Formula  Symmetry  Case  Functional  Remark  Result
clean (0001) surface of ruthenium  -  reaction HfCp2Cl2 → C10H9Cl2Hf* + H* (by C-H scission; HfCp2Cl2 = dichlorobis(cyclopentadienyl)hafnium) at a full inhibitor layer of (dimethylamino)trimethylsilane (bound by SiMe3(NMe2) → SiC5H14N* + ½ H2; 1.9 per nm²), 1.57 nm² slab cell, gas phase at 10 Pa  transition-state theory on r2SCAN+rVV10  not checked against measurements; an unconfirmed saddle; the inhibitors move aside, over an unknown barrier; with estimated vibrations  log10 of the prefactor of the reaction from the adsorbed state in s⁻¹ (250 °C) 12.2; log10 of the rate constant of the reaction from the adsorbed state in s⁻¹ (250 °C) 12.4; log10 of the reverse rate constant in s⁻¹ (250 °C) 6.1; log10 of the reaction probability per collision (250 °C) -0.9
YNi2  Fd-3m  r2SCAN structure  DFT (PBEsol)  -  ballistic conductance per area (across the (001) plane) 0.320 ×10¹⁵ S/m²; ballistic conductance per area (across the (110) plane) 0.340 ×10¹⁵ S/m²; ballistic conductance per area (across the (111) plane) 0.351 ×10¹⁵ S/m²
individual Hf atom on the (111) surface of Ni  -  -  transition-state theory on RPBE  the same calculation in r2SCAN+rVV10 missed its lab check on barriers  rate per path of hopping in the easiest direction (25 °C) 2.7e+10 s⁻¹; rate per path of hopping in the easiest direction (100 °C) 6.2e+10 s⁻¹
pristine molybdenum (110) substrate  -  N atom (in C4H12NSi; bonded to 2 C and Si, and to Mo of the surface) of reacted SiMe3(NMe2) (split into C4H12NSi (on Mo) and CH3 (on Mo)), surface coverage 0.89 nm⁻²  RPBE ΔSCF on r2SCAN+rVV10 geometries  not checked against measurements; other products may be lower  core-level N 1s binding-energy shift (relative to N bonded to 2 C and Si in gaseous SiMe3(NMe2), after adding the adsorbate-free surface's work function) -0.10 eV